{"compound": "Cs2CuMnCl6", "space_group": "I4/mmm", "system": "(100) surface, 7.2 Å film", "method": "DFT (PBEsol)", "net spin moment [μ_B/atom]": 0.40}
{"compound": "AuAgIn4 intermetallic", "space_group": "P4/mmm", "system": "Pt_{Ag}, 1-in-4 replacement", "method": "DFT (PBEsol)", "energy of substitution [eV]": -1.33}
{"compound": "Cu2HgGeS2Se2", "space_group": "C2", "system": "I_{Se}, 1-in-8 replacement", "method": "optB88-vdW", "remark": "doubtful: it includes the strain energy of another functional's geometry", "energy of substitution [eV]": 0.42}
{"compound": "Mg2Ag2In intermetallic", "system": "(100)-oriented film, thickness ≈ 8 Å, indices referred to the ordered cell, Hg substituted for the outermost Ag", "method": "r2SCAN meta-GGA", "computed band gap [eV]": 0.00}